Computed values

bare TiN(100) versus amorphous Si3N4 with 4.3 NH2 and 4.3 NH per nm², initial uptake of tricarbonyl(2,3-dimethylbutadiene)ruthenium after the inhibitor pyridine (100 Pa; a full layer wherever it stays), precursor at 10 Pa
functional: transition-state theory on r2SCAN+rVV10 (no better than guessing on published processes)
remark: this method missed its lab check on sticking probabilities; first steps on ideal surfaces, not a film's selectivity; one patch of a glass that a learned potential made; the slab has a lower form; this approach missed its lab check on selectivity; uptake on TiN(100) may be too low
base-10 logarithm of the TiN(100)-to-Si3N4 uptake rate ratio at 150 °C: -54.9
base-10 logarithm of the TiN(100)-to-Si3N4 uptake rate ratio at 250 °C: -45.0
base-10 logarithm of the TiN(100)-to-Si3N4 uptake rate ratio at 350 °C: -38.3